According to r²SCAN ΔSCF on r²SCAN+rVV10 geometries, a surface O atom (bonded to H and 3 Al; 0.1 Å below the adsorbate-free surface's top heavy atom) beside reacted HCl (split into Cl (on Al) and H (on O)) on bare α-Al2O3(0001) (coverage 0.73 per nm²) (remark: its lab check passed, but had no case like this; other products may be lower) has a BE(O 1s) relative to E_vac of the surface prior to adsorption (single-line experimental calibration) of 537.96 eV, an O 1s binding energy shift relative to the substrate peak of 2.63 eV, an initial-state term of ΔE_B(O 1s) relative to the substrate line of 1.84 eV and a final-state (screening) contribution to the O 1s binding energy shift from the substrate line of 0.79 eV. At the r²SCAN ΔSCF on r²SCAN+rVV10 geometries level, an O atom (in C2HF3O2; bonded to H and C) of reacted CF3COOH (turned into C3H4F3O2 (with CH3 from the slab, on Si)) on α-cristobalite SiO2 (101) with a trimethylsiloxy grafting density of 2.4 nm⁻² and a surface OH density of 2.4 nm⁻² (adsorbed at an areal density of 0.61/nm²) (remark: its lab check passed, but had no case like this; one of several forms of this termination; other products may be lower) shows a BE(O 1s) relative to E_vac of the surface prior to adsorption (single-line experimental calibration) of 538.42 eV, an O 1s binding energy shift relative to the substrate peak of 1.15 eV, an initial-state term of ΔE_B(O 1s) relative to the substrate line of 0.58 eV and a final-state (screening) contribution to the O 1s binding energy shift from the substrate line of 0.57 eV. According to r²SCAN ΔSCF on r²SCAN+rVV10 geometries, an O atom (bonded to Mo) of intact adsorbed MoO2Cl2 on fluorinated m-HfO2(-111) slab with 18.3 F atoms per nm² of surface (adsorbed at an areal density of 0.76/nm²) (remark: its lab check passed, but had no case like this; the surface is metastable, as it has a lower form; a bond of the surface opens) has a BE(O 1s) relative to E_vac of the surface prior to adsorption (single-line experimental calibration) of 538.56 eV, an O 1s binding energy shift relative to the substrate peak of 0.72 eV, an initial-state term of ΔE_B(O 1s) relative to the substrate line of 0.89 eV and a final-state (screening) contribution to the O 1s binding energy shift from the substrate line of -0.17 eV.